Computed values

* ZrRh2 [Pnma]: DFT (PBEsol) a 5.532 angstrom, lattice parameter b 4.042 angstrom, length of lattice vector c 8.424 angstrom, D_calc 10.47 g/cc, avg. NN distance rNN 2.693 angstrom, shortest interatomic distance 2.689 angstrom
* La2NiGa8 [Cmmm], silicon substituting for gallium (site 2 of 3), sublattice concentration 1/24: DFT (PBEsol) a 6.094 angstrom, lattice parameter b 6.105 angstrom, length of lattice vector c 11.37 angstrom, average bond length at the dopant site (12 nearest neighbors) 3.049 angstrom, relative variation of the volume per atom -0.310 %
* Ba2GeNAs [P2_1/m]: HSE06 hybrid DFT a 7.064 angstrom, lattice parameter b 4.170 angstrom, length of lattice vector c 9.645 angstrom, D_calc 5.414 g/cc, avg. NN distance rNN 2.417 angstrom, angle between the a and c axes of the conventional cell 109.6 deg
* HfTiNbSn, slab model of the (110) surface, slab thickness of about 12 Å: DFT (PBEsol) a 4.926 angstrom, lattice parameter b 6.249 angstrom, avg. NN distance rNN 2.800 angstrom, z_max − z_min of the atomic positions 10.52 angstrom
* Zr2Rh2Ag [P4/mbm]: r2SCAN meta-GGA a 7.532 angstrom, length of lattice vector c 3.199 angstrom
* InGa6As7 [R3], antimony substituting for arsenic (site 2 of 3), sublattice concentration 1/14: r2SCAN meta-GGA a 10.78 angstrom, length of lattice vector c 9.978 angstrom, average bond length at the dopant site (4 nearest neighbors) 2.635 angstrom, relative variation of the volume per atom 1.624 %
* PtBi2 [P-3m1], antimony substituting for bismuth, with 5.56% antimony: r2SCAN meta-GGA a 4.089 angstrom, length of lattice vector c 5.636 angstrom, average bond length at the dopant site (3 nearest neighbors) 2.668 angstrom, relative variation of the volume per atom -1.014 %
* ordered Hf0.2Ti0.8N [I4/mmm]: r2SCAN meta-GGA a 3.048 angstrom, length of lattice vector c 21.53 angstrom
* ordered GeSe0.25S0.75 [Pm]: DFT (PBEsol) a 3.866 angstrom, lattice parameter b 3.808 angstrom, length of lattice vector c 10.83 angstrom, D_calc 4.853 g/cc, avg. NN distance rNN 2.546 angstrom, average bond length from S to its 6 closest atoms 2.711 angstrom
* Ru2IrCo [P-6m2]: r2SCAN meta-GGA a 2.683 angstrom, length of lattice vector c 16.83 angstrom, D_calc 14.35 g/cc, avg. NN distance rNN 2.596 angstrom, shortest interatomic distance 2.548 angstrom
* L12-ordered Au3Cu, yttrium substituting for gold, sublattice concentration 1/24: r2SCAN meta-GGA a 4.037 angstrom, average bond length at the dopant site (12 nearest neighbors) 2.907 angstrom, relative variation of the volume per atom 1.909 %
* NiRh2O4 [I41/amd], N substituting for O, 1 in 16: DFT (PBEsol) a 5.953 angstrom, length of lattice vector c 8.407 angstrom, average bond length at the dopant site (4 nearest neighbors) 1.944 angstrom, relative variation of the volume per atom -0.252 %
* Ta2MoMn [P4/mmm]: r2SCAN meta-GGA a 3.137 angstrom, length of lattice vector c 6.282 angstrom
* ordered In0.2Ga0.8P [I-4], zinc substituting for gallium, sublattice concentration 1/12: r2SCAN meta-GGA a 8.766 angstrom, length of lattice vector c 5.518 angstrom, average bond length at the dopant site (4 nearest neighbors) 2.360 angstrom, relative variation of the volume per atom -0.208 %
* Ag2HgSiS2Se2 [Fmm2], tellurium substituting for sulfur, sublattice concentration 1/8: r2SCAN meta-GGA a 8.159 angstrom, lattice parameter b 8.196 angstrom, length of lattice vector c 11.76 angstrom, mean distance between the dopant and the closest atom 2.520 angstrom, relative variation of the volume per atom 1.816 %
* Cu3O2F2 [P21/c]: HSE06 hybrid DFT a 5.587 angstrom, lattice parameter b 6.125 angstrom, length of lattice vector c 5.301 angstrom, D_calc 5.307 g/cc, avg. NN distance rNN 1.920 angstrom, angle between the a and c axes of the conventional cell 116.0 deg
* Al2Se2Te [I4_1md]: r2SCAN meta-GGA a 7.319 angstrom, length of lattice vector c 10.79 angstrom, D_calc 3.902 g/cc, avg. NN distance rNN 2.446 angstrom, average bond length from Se to its 3 closest atoms 2.436 angstrom
* BeCu2SnTe4 [I-4], bismuth substituting for tellurium, sublattice concentration 1/16: r2SCAN meta-GGA a 6.010 angstrom, length of lattice vector c 12.03 angstrom, average bond length at the dopant site (4 nearest neighbors) 2.666 angstrom, relative variation of the volume per atom 0.313 %
* Ti3WAl2C2 [P3m1], Zr substituting for Ti (site 2 of 3), 1 in 12: r2SCAN meta-GGA a 3.048 angstrom, length of lattice vector c 13.71 angstrom, average bond length at the dopant site (3 nearest neighbors) 2.230 angstrom, relative variation of the volume per atom 1.615 %
* NaScBi2O6 [R3]: HSE06 hybrid DFT a 5.581 angstrom, length of lattice vector c 15.58 angstrom
* FeCoAs [P-62m], nickel substituting for iron, sublattice concentration 1/9: DFT (PBEsol) a 5.914 angstrom, length of lattice vector c 3.520 angstrom, average bond length at the dopant site (11 nearest neighbors) 2.604 angstrom, relative variation of the volume per atom 0.070 %
* LaCdGa2Al4 [P4/mmm]: r2SCAN meta-GGA a 4.564 angstrom, length of lattice vector c 7.887 angstrom, D_calc 5.041 g/cc, avg. NN distance rNN 2.681 angstrom, average bond length from Ga to its 5 closest atoms 2.584 angstrom
* Nb3Mo13 [Amm2]: r2SCAN meta-GGA a 8.975 angstrom, lattice parameter b 6.367 angstrom, length of lattice vector c 8.974 angstrom
* Hf5Rh4Zn [P4/mmm]: r2SCAN meta-GGA a 3.311 angstrom, length of lattice vector c 15.78 angstrom
* Rb2NaRhBr6 [P-3m1]: r2SCAN meta-GGA a 7.427 angstrom, length of lattice vector c 6.971 angstrom
* BaV3O8 [P2_1/m], fluorine substituting for oxygen (site 3 of 6), sublattice concentration 1/32: r2SCAN meta-GGA a 7.421 angstrom, lattice parameter b 5.532 angstrom, length of lattice vector c 8.207 angstrom, average bond length at the dopant site (2 nearest neighbors) 1.901 angstrom, relative variation of the volume per atom 0.004 %
* IrPt2S6 [C2/m]: r²SCAN+D3(BJ) a 10.79 angstrom, lattice parameter b 3.524 angstrom, length of lattice vector c 9.794 angstrom, D_calc 7.495 g/cc, avg. NN distance rNN 2.370 angstrom, angle between the a and c axes of the conventional cell 112.8 deg
* PdAu3 [P6_3/mmc]: r2SCAN meta-GGA a 5.699 angstrom, length of lattice vector c 4.795 angstrom
* Sr2PtH4 [I4/mmm], Co substituting for Pt, 1 in 5: r2SCAN meta-GGA a 3.816 angstrom, length of lattice vector c 14.12 angstrom, average bond length at the dopant site (2 nearest neighbors) 1.572 angstrom, relative variation of the volume per atom 0.020 %
* MnCu6Ga [Amm2], Au substituting for Cu (site 2 of 4), 1 in 24: r2SCAN meta-GGA a 4.265 angstrom, lattice parameter b 5.189 angstrom, length of lattice vector c 9.006 angstrom, average bond length at the dopant site (12 nearest neighbors) 2.658 angstrom, relative variation of the volume per atom 1.825 %
* Fe3Ga [Pm-3n], Cd substituting for Ga, 1 in 8: DFT (PBEsol) a 4.554 angstrom, average bond length at the dopant site (12 nearest neighbors) 2.622 angstrom, relative variation of the volume per atom 1.716 %
* Nb3W2Mo [P4mm]: r2SCAN meta-GGA a 3.215 angstrom, length of lattice vector c 9.743 angstrom